* YHBrI (space group P63mc, hexagonal), uniaxial strain ∥ [0001]: +2%, transverse dimensions constant: LDA energy relative to the unstrained structure 0.651 meV/atom, uniaxial stress σ (positive in tension) 0.525 GPa